Calculations on the point defect Rb$_{Ba}$ in BaTeSe$_{2}$ (space group P4mm) (1 out of 8) with MACE-MPA-0 (machine-learned potential) yield a substitution energy E$_{sub}$ of 1.8 eV.

With DFT-PBEsol, we obtain for Au substituting for Ta in α-Ta2C (space group P-3m1) (1 in 18) a substitution energy E$_{sub}$ of 3.3 eV.

With r2SCAN+D3(BJ), we obtain for the point defect Ir$_{Al}$ in Al$_{2}$CuO$_{4}$ (space group Fd$\bar{3}$m) (dopant: Ir, 6.25%) a spin polarization near the Fermi level of -91.31 %, a net magnetic moment of the simulation cell (spin only) of 8 μB and a maximum spin magnetic moment on a single atom of 0.648 μB.

With PET-OMAD-S (machine-learned potential), we obtain for MgLaSc2Pd4 (space group R-3m) (remark: without LO-TO splitting) a highest optical phonon frequency at Γ of 312 1/cm.

With MEAM (force field), we obtain for the (100) surface of Fe5Co3 (space group I4/mmm) (7.9 Å film) a surface energy of 2.4 J m-2.

Calculations on the (100) face of BiPd$_{2}$Ca$_{2}$ (space group C2/c) (9.7 Å thick film) with DFT-HSE06 (remark: doubtful: this k-mesh is coarse for a metal) yield a CBM depth below vacuum of 2.4 eV.

Calculations on Hg$_{3}$S$_{2}$Se (space group Cmc2$_{1}$) with Stillinger-Weber (force field) yield a lowest q = 0 optical phonon frequency ν$_{opt}$ (minus sign if imaginary) of 51.17 1/cm.

With mBEEF, we obtain for the (11$\bar{2}$0) face of ZnCd$_{4}$SSe$_{4}$ (space group R3m) (8.4 Å thick film) (remark: doubtful: it includes the strain energy of another functional's geometry) a surface energy of 0.3 J m-2.

With rVV10, we obtain for Se substituting for S (site 3 of 6) in Sn2S3Te (space group P3m1) (1 in 18) a substitution energy E$_{sub}$ of 0.3 eV.

Calculations on the (11$\bar{2}$0) face of Cu$_{2}$Ni$_{3}$Ru$_{2}$ (space group R3m) (3.9 Å thick film) with DFT-PBEsol yield a surface energy of 2.6 J m-2.

Calculations on SnPbPo$_{2}$ (space group R$\bar{3}$m) with DFT-PBEsol yield an elastic stiffness constant C$_{44}$ of 44.88 GPa, an isotropic Poisson ratio (VRH) of 0.246, a speed of sound (longitudinal, polycrystalline) of 2.956 km s⁻¹, a transverse sound velocity v$_{t}$ of the polycrystalline aggregate of 1.716 km s⁻¹ and an elastic-constant Debye temperature T$_{D}$ of 174.5 K.

Calculations on La2IrRh2Hg (space group C2/m) with DFT-PBEsol yield a theoretical electronic band gap of 0.0 eV.

Calculations on the point defect In$_{Mg}$ (3-fold site) in Zn$_{4}$Mg$_{7}$Ca$_{3}$ (space group C2/m) (1 out of 21) with SOGGA (remark: doubtful: it includes the strain energy of another functional's geometry) yield a substitution energy E$_{sub}$ of -0.5 eV.

With DFT-r2SCAN, we obtain for the neutral point defect C$_{i}$ in RhZnLaGe$_{2}$ (space group I$\bar{4}$m2) (25-site supercell) a maximum atomic displacement in the host lattice of 0.316 Å.

With MS-PBEl, we obtain for a neutral In-on-Al antisite in Ba2In7Al (space group P-4m2) (40-atom cell) a DOS near E$_{F}$ (about ±0.4 eV) of 0.295 states/eV per atom.

With MS0, we obtain for Al$_{4}$Co$_{4}$NbTaTi$_{2}$ (space group Cm) a DOS near E$_{F}$ (about ±0.4 eV) of 0.579 states/eV per atom.